Simulation summary

According to r2SCAN ΔSCF on r2SCAN+rVV10 geometries, a Zr atom (in C6H17N2OZr; bonded to 2 N and O, and to 2 O of the surface) of the adsorbed product of the step O-Zr(NEtMe)3* + H2O → O-Zr(NEtMe)2(OH)* + HNEtMe (earlier: Zr(NEtMe)4 binds at O-H and loses NEtMe as HNEtMe) on monoclinic ZrO2(-111) hydroxylated to 4.5 bridged OH groups/nm² (0.75 nm⁻² coverage) (remark: its lab check passed, but had no case like this; its calibration, in a metal, may not carry over; the product may have lower forms; less sure for a transition metal in a compound) has a Zr 3d5/2 core ionization energy (relative to the vacuum level of the surface with no adsorbate, calibrated using one experimental peak) of 185.59 eV.

At the r2SCAN+rVV10 level, one HCl molecule in fluorosilicate glass (SiOF) with 7% F (modelled as Si36F8O68) (at one cell's lowest site, centred 3.12 Å from the nearest atom of the undisturbed glass, closest contact H to F 2.01 Å, at rest) (remark: the glass is a bond-switching model) shows a guest harm. vib. freq. (highest, glass fixed) of 2860 cm⁻¹, a 2nd highest harmonic vibrational wavenumber of the guest in the rigid glass of 230 cm⁻¹, a 3rd highest harmonic frequency of the guest (host atoms fixed) of 190 cm⁻¹, a 4th highest harmonic frequency of the guest (host atoms fixed) of 100 cm⁻¹, a 5th highest harmonic frequency of the guest (host atoms fixed) of 80 cm⁻¹ and a 6th highest harmonic frequency of the guest (host atoms fixed) of 40 cm⁻¹.

According to r2SCAN + SOC, CaSn [Cmcm] (r2SCAN structure, axes c < a < b) has an average Fermi velocity of 5.40 ×10⁵ m/s.

At the TASK level, tetragonal LuNi2Si2 [No. 139] (remark: not checked against measurements) shows a spin-summed Fermi surface area of 31.4 Å⁻², an average Fermi velocity of 5.75 ×10⁵ m/s and a density of states at the Fermi level of 0.594 states/(eV atom).

According to PBE0-D3(BJ), the gas-phase reaction Hf(tBu)(OMe)3 → HfH(OMe)3 + Me2C=CH2 has a magnitude of the imaginary frequency at the transition state of 488 cm⁻¹, a dTS(C-H), breaking bond of 1.670 Å, a dTS(Hf-C), breaking bond of 2.529 Å and a transition-state Hf-H bond length (bond being formed) of 1.900 Å.

At the r2SCAN ΔSCF on r2SCAN+rVV10 geometries level, a Cl atom (bonded to Hf, and to Al of the surface; Cl-Hf 2.56 Å, Cl-surface Al 2.29 Å) of intact adsorbed HfCl4 on clean α-Al2O3(0001) surface (0.73 nm⁻² coverage) (remark: not checked against measurements; at best metastable, as a reacted form is lower) shows a ΔBE(Cl 2p3/2) vs. Cl bonded to Hf in HfCl4(g) of -0.98 eV, a ΔBE_initial(Cl 2p3/2) vs. Cl bonded to Hf in HfCl4(g) of -0.14 eV and a final-state term of ΔBE(Cl 2p3/2) vs. gas-phase HfCl4 (reference Cl bonded to Hf) of -0.84 eV.

At the r2SCAN+rVV10 level, P42/nmc-phase Hf0.5Zr0.5O2 with 12.5% La and 6.25% Ge cation substitution, compensated by vacancies on 3.12% of the O sites (fully relaxed Hf13Zr13La4Ge2O62 supercell, one special quasi-random structure) (remark: the tetragonal cell is distorted, and is tetragonal only on average; the atoms moved further after the cell was relaxed, which leaves some stress) shows an effective coordination number of germanium of 4.3, an average first-shell bond length of Ge of 1.815 Å, an effective coordination number of oxygen of 3.0 and an average first-shell bond length of O of 2.109 Å.

According to GGA-PBEsol, the band of the bend of NH bonded to two Si (one mode per cell) at the reacting site after the step N-H* + SiMe3Cl → N-SiMe3* + HCl on NH2/NH-terminated β-Si3N4(0001) (6.0 NH2 nm⁻², 6.0 NH nm⁻²) (A_cell = 1.5 nm²) (remark: not checked against measurements; the product may have lower forms) has an IR band intensity per simulation cell (electric field along the surface normal) of 70 km/mol.

At the RPBE on r2SCAN+rVV10 geometries level, a shorted capacitor of tetragonal (P4mm) BaTiO3 (001) between Al(001) electrodes (17 cation planes thick, ending in TiO2, fcc Al strained to fit the film, abrupt single-domain model) (remark: the same calculation in r2SCAN+rVV10 missed its lab check; carriers spilled into the film in r2SCAN+rVV10, so barriers and fields reflect a pinned band edge, not the interface; includes any change in the interface's bonding) shows an electron barrier change ΔΦn upon polarization switching (away from the electrode minus toward it) of -0.01 eV.

At the DD-PBE0 level, a single water molecule incorporated molecularly or as two hydroxyl groups in amorphous indium gallium zinc oxide (In:Ga:Zn = 2:3:1) (remark: a learned potential made the glass; not checked against measurements, and a related check on crystals missed) shows a standard deviation over sites beside voids of the energy as two hydroxyls less that as the whole molecule of 0.35 eV.

At the transition-state theory on r2SCAN+rVV10 level, the reaction C4H9S* + H2 → BuSH + H* at a full inhibitor layer of butanethiol (bound by BuSH → C4H9S* + ½ H2; 5.6 per nm²) on bare TiN(100) (1.78 nm² cell, gas at 10 Pa) (remark: this method missed its lab check on layers' densities and losses; a higher saddle may lie on the way; an unconfirmed saddle; with estimated vibrations) shows a log10 of the reverse rate constant in s⁻¹ at 250 °C of 12.8 and a log10 of the reaction probability per impingement at T = 250 °C of -9.6.

According to r2SCAN meta-GGA, an interstitial O2 molecule in amorphous InGaZnO4 of low density (5.24 g/cm³) (charge -2, as a peroxide ion, with O bonded to Zn at 2.03 Å, Zn at 2.05 Å, and O bonded to Zn at 1.95 Å, In at 2.27 Å, Zn at 2.42 Å) (remark: a learned potential made the glass) has an oxygen–oxygen bond length of 1.513 Å, an ω_max of the defect (harmonic, host fixed) of 821 cm⁻¹ and a Bader charge averaged over those O atoms of -0.71 e.

At the rev-vdW-DF2 level, the reaction Ru(CH2CHCHCH2)(PhEt)* → Ru(CH2CHCHCH)(PhEt)* + H* on Ru(0001) precovered with 10.1 H per nm² (1.59 nm² cell, PhEt: ethylbenzene) (remark: the barrier may be far too high, as the path may not begin at the reactant's lowest pose; the search may have missed a lower arrangement of the layer) shows a dTS(C-H), breaking bond of 1.58 Å, an imaginary frequency of the transition state (magnitude, rigid slab) of 759 cm⁻¹, a net QTAIM charge on the adsorbate in the transition state of -0.41 e and a zero-point vibrational energy correction to the forward reaction barrier of -0.19 eV.

At the scalar-relativistic CCSD(T) level, the Co–Br pair (neutral atoms, isolated) (lowest electronic state found, classical scattering, repulsive part of the potential, vs. center-of-mass energy) (remark: not checked against measurements) shows a diffusion cross section at 100 eV of 3.68 Å², a diffusion cross section at 300 eV of 2.33 Å² and a diffusion cross section at 1000 eV of 1.28 Å².

At the r2SCAN+rVV10 level, the etch step NF3(g) → F (on 1 Ge) + NF2 (on 1 Ge) (NF3 breaking its N-F bond) on bare Ge(100), with buckled dimers (p(2×2)) (1.28 nm² cell) (remark: not checked against measurements) shows a binding energy of the reactant on the surface before reaction (negative if bound) of -0.26 eV and a ΔE from the separated reactants to the product of -3.25 eV.

At the rev-vdW-DF2 level, the reaction Al(CH3CH(CH2)CH3)(N(CH3)2)* → Al(CH3CH(CH2)CH3)* + N(CH3)2* on Al-terminated γ-TiAl(110) (remark: this method missed its lab check) shows an ETS − EIS, with the adsorbed reactant as initial state of 0.75 eV.

According to DD-PBE0 on HSE06 geometries, a vacancy of Hf in HfZrO4 [Pc] (polar orthorhombic phase, Hf and Zr in alternate (001) planes, charge -1, spin 1/2, about C1 symmetry, nucleus: Zr with 7 O at 2.04 to 2.29 Å, 5.12 Å from the atom with the most spin) (remark: the state is in doubt) has a ∫(ρ↑ − ρ↓) dV over the atom's Voronoi cell of 0.000 electrons.

According to rev-vdW-DF2, an ordered monolayer of the phosphonic acid C12H27O3P (R-PO(OH)2 → RPO3H* + ½ H2, R = dodecyl) on bare Cu(100) (5.26 molecules per nm², 2 per cell) (remark: this kind of calculation missed its lab check; such changes were mostly too negative; a proton has passed between the heads, so the equation gives their average form) has a ΔWF upon coating of -0.86 eV.

According to DLPNO-CCSD(T)/CBS//B3LYP-D4 plus ωB97M-V/SMD solvation with no outer waters and a literature proton hydration energy, the loss of H⁺ from [WO3(H3SiO4)]⁻ to give [WO3(H2SiO4)]²⁻ in aqueous solution (ligand, in any protonation state: silicate) (remark: the same calculation in ωB97M-V/SMD missed its lab check; the method's mean absolute error on like measurements is 4.4 log units) has a −log₁₀ Ka (T = 25 °C) of 15.7.

According to r2SCAN with HSE06 band edges, Te_C in 3C-silicon carbide [No. 216] (remark: a further charge may be stable) has a most positive thermodynamically stable charge state of 2 e and a lowest stable charge state q of 0.00 e.

According to r2SCAN meta-GGA, interstitial H near the interface of SiO2 on Si(001) under 1.5% biaxial compression (z = 5.7 Å into a-SiO2 (z = 0 at interface 1), nearest bonded atoms 1 O at q = +1 and 1 Si at q = -1) (remark: one site in one model; shallow levels aren't counted) has a preferred charge state for a Fermi level at the Si valence-band edge of 1 e and a stable charge state with the Fermi level at the conduction band minimum of Si of -1 e.

According to transition-state theory with Eckart tunneling on ωB97M-V//ωB97X-D3(BJ), gas-phase ligand exchange between MoO2I2 and Si2H6 to form MoH(O)2I and SiH3SiH2I (remark: not checked against measurements) has a log10 of the high-pressure-limit rate constant (cm³ molecule⁻¹ s⁻¹) at 100 °C of -30.3, a log10 of the high-pressure-limit rate constant (cm³ molecule⁻¹ s⁻¹) at 200 °C of -27.0, a log10 of the high-pressure-limit rate constant (cm³ molecule⁻¹ s⁻¹) at 300 °C of -24.8 and a log10 of the high-pressure-limit rate constant (cm³ molecule⁻¹ s⁻¹) at 400 °C of -23.3.

At the HSE06-D3(BJ)//r2SCAN+rVV10 level, the reaction AsH3(g) + H* → AsH2* + H2(g) (exchange with a surface group; the two bonds swap partners) at a surface Ge atom next to Ge on H-covered Si(001)-2×1 (2.36 nm² cell) (remark: not checked against measurements) shows a ΔE‡ (from the adsorbed state) of 1.96 eV, a saddle-point energy relative to the separated reactants of 1.66 eV, an Ea,rev (from adsorbed products) of 2.30 eV and an overall activation energy, largest rise from any state to a later one, with desorption included of 1.96 eV.

According to a collision-limit estimate on ωB97M(2)//PBE0-D3(BJ), the gas-phase reaction ReCp(CO)2(thf) → ReCp(CO)(thf) + CO (thf: tetrahydrofuran) (remark: not checked against measurements) has a maximum possible log10 k∞ at 200 °C, k∞ in s⁻¹ of -9.4, a maximum possible log10 k∞ at 300 °C, k∞ in s⁻¹ of -4.6 and a maximum possible log10 k∞ at 400 °C, k∞ in s⁻¹ of -1.2.

At the ωB97M-V/SMD//B3LYP-D4 with 12 explicit outer waters level, [VF6]3- in aqueous media (geometry: octahedral, multiplicity: 3) shows an intrinsic atomic orbital charge summed over the explicit outer waters of -0.69 e.

According to ωB97M-V/SMD//B3LYP-D4, the aqueous cleavage of the Si-O bond of Si(CH3)3-OSi(OH)3 (a cluster model of a silylated oxide or low-k film) by HF with H3PO4 (3 further explicit waters, etchant at 1 mol/L, its parts already together, direct path with no adduct) (remark: this method missed its lab check) has an overall free-energy barrier ΔG‡ (25 °C, largest climb from the reactants or any earlier minimum) of 91.4 kJ/mol and a base-10 logarithm of the per-bond Eyring rate in s⁻¹ at 25 °C and a pre-associated etchant concentration of 1 mol L⁻¹ of -3.2.

At the r2SCAN+rVV10 level, free-standing GeO2 in the rutile structure (P42/mnm, (110) slab, thickness = 4 cation layers) (2×1 supercell, 4 H2O adsorbed on each surface per 36 Å² cell) (remark: not checked against measurements; some molecules are loosely bound and turn easily; sensitive to the arrangement of H; the k-mesh can miss a band edge) shows an ionisation energy I (mean of top and bottom faces) of 6.46 eV, an electron affinity averaged over both surfaces of 3.54 eV and a calculated band gap (counting any surface states) of 2.91 eV.

According to ωB97M-V/SMD//B3LYP-D4, the aqueous oxidation of the Si-C bond of Si(OH)3-CH2SiH3 (a cluster model of SiC or SiCO) by H2O2 (3 further explicit waters, etchant at 1 mol/L, multistep oxidation) (remark: this method missed its lab check; the change with temperature is unreliable) has an overall free-energy barrier ΔG‡ (80 °C, largest climb from the reactants or any earlier minimum) of 175.5 kJ/mol and a log10 of the reaction rate per bond in 1/s from the Eyring equation at 80 °C with 1 M etchant of -13.1.

At the ωB97M-V//ωB97X-D3(BJ) level, dissociative electron ionisation of isolated InH2(OH2) (products: InH2, H2O⁺, 2 e⁻) (remark: not checked against measurements) shows a thermochemical onset at 0 K of 12.83 eV.

According to HSE06+rVV10 on r2SCAN+rVV10 geometries, one Bi atom on a free-standing graphene membrane from which one C atom has been removed (remark: the same calculation in r2SCAN+rVV10 missed its lab check) has an E_sheet + E_free atom − E_sheet+atom at the most stable site of 4.37 eV, a ΔETS for atom permeation, referenced to the gas-phase atom of 2.79 eV, a ΔE at the most stable site, relative to an adatom on the defect-free sheet of -4.17 eV and a transition-state energy for passing through the sheet, relative to an adatom on the pristine sheet of 2.99 eV.

According to HSE06 hybrid DFT, N vacancy close to the GaN(0001)/Al2O3 interface (3.5 Å deep in GaN from interface 2, the N-polar (000-1) face of GaN in contact with Al2O3, 4-fold Ga coordinated) (remark: one site in one model; a metastable level; this method missed its lab check) has a defect transition level (+2/+1) above EV of GaN of 0.60 eV, a depth of the (+2/+1) level below the GaN conduction band minimum of 2.61 eV, a (+2/+1) charge transition level above the VBM of amorphous Al2O3 of 2.07 eV, a CTL (+2/+1) depth below the a-Al2O3 CBM of 3.37 eV, a defect transition level (+1/0) above EV of GaN of 3.09 eV and a depth of the (+1/0) level below the GaN conduction band minimum of 0.12 eV.

According to B2GP-PLYP-D3(BJ)//ωB97X-D3(BJ), the gas-phase dissociative ionization e⁻ + BF2Cl → BFCl + F⁺ + 2 e⁻ (remark: not checked against measurements) has a thermochemical onset at 0 K of 24.53 eV.